rSCAN gives C4H4Cl2 (space group P-1) a calculated band gap E_g of 2.87 eV.
AM05 gives AlIn₂O₆V (space group R3) a total magnetic moment per atom of 0.20 μB per atom.
DFT (r2SCAN) gives PbO₂ (lead dioxide) (space group Pnma) ((010) plane strained biaxially by +0.75%) (remark: doubtful: the average over energy may be far from the value at the Fermi level itself, and can even change the other way) a DOS near E_F (about ±0.4 eV) of 0.565 states/eV per atom.
WC predicts that CrO₄S (space group C2/c) has a calculated band gap E_g of 1.68 eV.
DFT (r2SCAN) gives AuRuZr₄ (space group P4/mmm) a DOS near E_F (about ±0.2 eV) of 0.543 states/eV per atom.
EAM (force field) predicts that FePt6Pd (space group I4/mmm) has a Debye characteristic temperature from elastic data of 274.0 K.
DFT (PBEsol) predicts that Ti4FeAu (space group P4/mmm) has a DOS near E_F (about ±0.2 eV) of 0.614 states/eV per atom.
DFT (PBEsol) predicts that AlCu₄Lu₅ (space group P4/mmm) has a DOS near E_F (about ±0.2 eV) of 0.577 states/eV per atom.
hybrid DFT (HSE06) predicts that MnRh (space group Pm-3m) (spins parallel) has a DOS near E_F (about ±0.4 eV) of 0.682 states/eV per atom, an electron spin polarization in an energy window around E_F of 46.64 % and a largest single-site spin moment (m_max) of 4.017 μ_B. Measurements on MnRh (tetragonal CuAu (L1_0) type, P4/mmm) find an ordered moment of 2.3 μB (for Mn, 77 K, neutron diffraction).
DFT (PBEsol) gives Ag₄Au₄Cu (space group I4̄2m) a volume of 17.3 Å^3/atom.
CHGNet 0.3.0 (machine-learned potential) predicts that zinc-blende cadmium telluride has a polycrystalline longitudinal sound velocity of 2.355 km/s, a shear sound speed (polycrystalline) of 0.654 km/s and a Debye characteristic temperature from elastic data of 66.95 K. In experiments on it, the longitudinal speed of sound is 3.35 km/s (zincblende), the transverse speed of sound is 1.7 km/s (zincblende, 300 K) and the Debye temperature is 160 K (zincblende, calorimetric, low-temperature limit).
PET-OMat-S (machine-learned potential) gives InMn₂O₆Ta (space group R3) a volume of 12.3 Å^3/atom.
optB88-vdW predicts that Al₅Co₄Pt (space group P4/mmm) ((001) plane strained biaxially by +1.6%) has a DOS near E_F (about ±0.2 eV) of 0.498 states/eV per atom.
rVV10 gives C5H10N2NiO8 (space group P-1) (at 2 GPa) a lowest q = 0 optical phonon frequency ν_opt (minus sign if imaginary) of 56.75 cm⁻¹.
DFT (r2SCAN) predicts that GePdTi (space group Pnma) ((100) plane strained biaxially by -1.5%) has a DOS near E_F (about ±0.4 eV) of 0.384 states/eV per atom, a strain energy E_s of 6.645 meV per atom and an average in-plane normal stress (+ tensile, − compressive) of -4.569 GPa.
OFR2 predicts that MnRhPdGa (space group F-43m) has a total magnetic moment per atom of 1.11 μB per atom.